Simulation summary

crystal & case & functional & remark & result \\
\hline
N at the Σ9 (114)[1-10] symmetric tilt grain boundary in fcc Rh & one solute atom per 1.23 nm² & RPBE & only its sign in r2SCAN was checked against measurements; the fracture surfaces are metastable & Rice-Wang change in work of separation per solute atom, solute at its most stable site on either fracture surface (negative if embrittling) -1.32 eV \\
N sitting interstitially at the (113) twin boundary in TiSi2 (C54 structure) & one solute per 0.72 nm² of boundary, lattice parameters ordered a < b < c & GGA-PBEsol & not checked against measurements; the fracture surfaces are metastable & ΔW_sep per solute atom (Rice-Wang), as-cleaved solute site, negative for embrittlement 0.86 eV \\
O in an interstitial site of the (103) symmetric tilt grain boundary about [010] in C11b WSi2 & 1 solute atom per 1.00 nm² & r2SCAN meta-GGA & not checked against measurements & ΔW_sep per solute atom (Rice-Wang), as-cleaved solute site, negative for embrittlement -3.45 eV; ΔW_sep per unit area, no solute redistribution after cleavage -0.56 J m⁻²; energy to move an interstitial solute from bulk WSi2 to the free surface, solute as found on cleavage (negative if bound) -5.00 eV \\
S at the coherent Cu(111)–2 ML h-BN interface & one solute atom per 0.66 nm², with BN strained 0.7% and 0.7% to fit a 1:1 surface-cell match at 0° rotation & r²SCAN+rVV10 & the same calculation in r2SCAN missed its lab check; an idealized interface, with no sites tried inside the BN; includes a transfer of charge that parted faces wouldn't have & change in Griffith work of interfacial separation per solute atom (Rice-Wang, negative if embrittling), solute on the BN fracture surface 3.28 eV; ΔW_sep (solute on the BN fracture surface) 0.80 J m⁻² \\
interstitial N at the coincidence interface of Si-terminated CoSi2(111) with N-terminated wurtzite AlN(000-1) & one solute atom per 1.10 nm², matched at 9:13 surface cells, rotated by 13.9°, AlN strained by 0.7% and 0.7% & r2SCAN meta-GGA & this method missed its lab check; an idealized interface, with no sites tried inside the AlN; the conductor would break within itself first & change in Griffith work of interfacial separation per solute atom (Rice-Wang, negative if embrittling), solute on the CoSi2 fracture surface 1.01 eV; ΔW_sep (solute on the CoSi2 fracture surface) 0.15 J m⁻² \\
interstitial N at the coincidence interface of Al3Sc(111) with N-terminated TiN(111) & one solute atom per 0.87 nm², matched at 1:4 surface cells, rotated by 0°, TiN strained by -3.4% and -3.4% & RPBE & the same calculation in r2SCAN missed its lab check; an idealized interface, with no sites tried inside the TiN; the conductor would break within itself first & change in Griffith work of interfacial separation per solute atom (Rice-Wang, negative if embrittling), solute on the TiN fracture surface 0.31 eV \\
interstitial O at the coincidence interface of C54 TiSi2(001) with Si-terminated 3C-SiC(111) & one solute in every 0.59 nm², 3:7 surface cells coincident, 10.7° twist, SiC lattice strained by 1.6% and 1%, axes ordered from a (shortest) to c (longest) & r2SCAN meta-GGA & this method missed its lab check; an idealized interface, with no sites tried inside the SiC; includes a transfer of charge that parted faces wouldn't have & change in Griffith work of interfacial separation per solute atom (Rice-Wang, negative if embrittling), solute on the SiC fracture surface -0.20 eV; ΔW_sep (solute on the SiC fracture surface) -0.05 J m⁻² \\
Co in the Σ7 (0001) twist grain boundary of HCP Ru & 1 solute atom per 1.33 nm² & GGA-PBEsol & only its sign in r2SCAN was checked against measurements & Rice-Wang change in work of separation per solute atom, solute at its most stable site on either fracture surface (negative if embrittling) 0.05 eV \\
P solute at the Σ19 (116)/[1-10] symmetrical tilt grain boundary of bcc Mo & 1 solute atom per 0.61 nm² & RPBE & only its sign in r2SCAN was checked against measurements & ΔW_sep per solute atom (Rice-Wang), as-cleaved solute site, negative for embrittlement -0.53 eV \\
B substituting for Si at the coincidence interface of tetragonal MoSi2(110) with Si-terminated 3C-SiC(111) & one solute atom per 0.71 nm², with SiC strained -2% and -2.3% to fit a 4:9 surface-cell match at 0.1° rotation & r2SCAN meta-GGA & this method missed its lab check; an idealized interface, with no sites tried inside the SiC & change in Griffith work of interfacial separation per solute atom (Rice-Wang, negative if embrittling), solute on the MoSi2 fracture surface 0.15 eV; ΔW_sep (solute on the MoSi2 fracture surface) 0.03 J m⁻² \\
Cl at the Ir(111)‖3C-SiC(111) coincidence interface, SiC being Si-terminated & one solute atom per 0.77 nm², with SiC strained 1.9% and 1.9% to fit a 4:3 surface-cell match at 30° rotation & GGA-PBEsol & the same calculation in r2SCAN missed its lab check; an idealized interface, with no sites tried inside the SiC; the conductor would break within itself first; includes a transfer of charge that parted faces wouldn't have & change in Griffith work of interfacial separation per solute atom (Rice-Wang, negative if embrittling), solute on the SiC fracture surface -5.73 eV \\
B at the Rh/TaN coincidence phase boundary, (111) plane of Rh against the Ta-terminated (0001) plane of WC-type TaN & one solute atom per 1.00 nm², with TaN strained 1.5% and 1.5% to fit a 16:13 surface-cell match at 13.9° rotation & GGA-PBEsol & the same calculation in r2SCAN missed its lab check; an idealized interface, with no sites tried inside the TaN; the conductor would break within itself first & Rice-Wang strengthening energy per solute atom (positive = strengthening, negative = embrittling), solute remaining on the Rh surface -0.02 eV \\
S at the Σ5 (310)[001] symmetric tilt grain boundary in fcc Ir & one solute atom per 0.94 nm² & GGA-PBEsol & only its sign in r2SCAN was checked against measurements & Rice-Wang change in work of separation per solute atom, solute at its most stable site on either fracture surface (negative if embrittling) -3.37 eV \\
Cu substituting for Ru at the coincidence interface of RuAl(110) with N-terminated TiN(111) & one solute atom per 1.64 nm², matched at 13:21 surface cells, rotated by 11.3°, TiN strained by 1.7% and -1.2% & RPBE & the same calculation in r2SCAN missed its lab check; an idealized interface, with no sites tried inside the TiN & change in Griffith work of interfacial separation per solute atom (Rice-Wang, negative if embrittling), solute on the RuAl fracture surface -0.12 eV \\
S-for-Si substitution at the Ru(0001)/Si-terminated CoSi2(111) CSL interface & area per solute 0.86 nm², surface cell ratio 7:13, relative rotation 5.2°, residual Ru strain 2% / 2% & r2SCAN meta-GGA & this method missed its lab check; an idealized interface, with no sites tried inside the Ru; the conductor would break within itself first & Rice-Wang strengthening energy per solute atom (positive = strengthening, negative = embrittling), solute remaining on the Ru surface -1.87 eV; ΔW_sep (solute on the Ru fracture surface) -0.35 J m⁻² \\
interstitial N at the RuAl(110)/Si-terminated 3C-SiC(111) interface & one solute atom per 1.64 nm², with SiC strained 0.8% and -1.3% to fit a 13:20 surface-cell match at 16.1° rotation & RPBE & the same calculation in r2SCAN missed its lab check; an idealized interface, with no sites tried inside the SiC & change in Griffith work of interfacial separation per solute atom (Rice-Wang, negative if embrittling), solute on the RuAl fracture surface -0.17 eV \\
Nb at the coincidence interface of Mo(110) with Ta-terminated WC-type TaN(0001) & one solute atom per 1.05 nm², matched at 15:14 surface cells, rotated by 0.4°, TaN strained by 1.4% and -0.7% & GGA-PBEsol & the same calculation in r2SCAN missed its lab check; an idealized interface, with no sites tried inside the TaN & change in Griffith work of interfacial separation per solute atom (Rice-Wang, negative if embrittling), solute on the TaN fracture surface 1.48 eV \\
interstitial N at the coincidence interface of C54 TiSi2(001) with Ta-terminated WC-type TaN(0001) & one solute in every 1.38 nm², 7:19 surface cells coincident, 4.2° twist, TaN lattice strained by -1.2% and -1.8%, axes ordered from a (shortest) to c (longest) & RPBE & the same calculation in r2SCAN missed its lab check; an idealized interface, with no sites tried inside the TaN; the conductor would break within itself first & change in Griffith work of interfacial separation per solute atom (Rice-Wang, negative if embrittling), solute on the TiSi2 fracture surface -0.20 eV \\
W substituting for Al at the Σ3 (112)[1-10] symmetric tilt grain boundary in RuAl with the CsCl structure & 1 solute atom per 0.87 nm² & RPBE & not checked against measurements & ΔW_sep per solute atom (Rice-Wang), as-cleaved solute site, negative for embrittlement 1.06 eV \\
O at the coincidence interface of Cu(111) with O-terminated α-quartz SiO2(0001) & one solute atom per 0.66 nm², with SiO2 strained 2.8% and 2.8% to fit a 4:1 surface-cell match at 0° rotation & r2SCAN meta-GGA & this method missed its lab check; an idealized interface, with no sites tried inside the SiO2; the conductor would break within itself first; the bare oxygen-rich face may have a lower form & Rice-Wang strengthening energy per solute atom (positive = strengthening, negative = embrittling), solute remaining on the Cu surface -1.25 eV; ΔW_sep (solute on the Cu fracture surface) -0.30 J m⁻² \\
Ru solute at the Σ9 (111)/(-1-15)[1-10] asymmetric tilt GB in fcc Cu & 1 solute atom per 1.00 nm² & RPBE & only its sign in r2SCAN was checked against measurements & ΔW_sep per solute atom (Rice-Wang), as-cleaved solute site, negative for embrittlement 0.44 eV \\
W dopant at the coincidence-matched Ru(0001)–Ti(0001) heterointerface & area per solute 1.01 nm², surface cell ratio 16:13, relative rotation 13.9°, residual Ti strain 2.2% / 2.2% & r2SCAN meta-GGA & this method missed its lab check; an idealized interface, with no sites tried inside the Ti; the conductor would break within itself first & Rice-Wang strengthening energy per solute atom (positive = strengthening, negative = embrittling), solute remaining on the Ru surface -0.35 eV; ΔW_sep (solute on the Ru fracture surface) -0.06 J m⁻² \\
Cu substituting for Co at the coincidence interface of Si-terminated CoSi2(111) with Ti(0001) & area per solute 0.86 nm², surface cell ratio 7:12, relative rotation 10.9°, residual Ti strain -2.2% / -2.2% & r2SCAN meta-GGA & this method missed its lab check; an idealized interface, with no sites tried inside the Ti; the partner has distorted; the fracture surfaces are metastable; the host has moments that may be an artifact; the interface was relaxed in a higher electronic state; the conductor would break within itself first & change in Griffith work of interfacial separation per solute atom (Rice-Wang, negative if embrittling), solute on the CoSi2 fracture surface -0.57 eV; ΔW_sep (solute on the CoSi2 fracture surface) -0.11 J m⁻² \\
Zn at the coincidence interface of Cu(111) with bcc Ta(110) & one solute atom per 0.78 nm², matched at 14:10 surface cells, rotated by 10.2°, Ta strained by 3.1% and -2.7% & RPBE & the same calculation in r2SCAN missed its lab check; an idealized interface, with no sites tried inside the Ta; the conductor would break within itself first & Rice-Wang strengthening energy per solute atom (positive = strengthening, negative = embrittling), solute remaining on the Cu surface -0.10 eV \\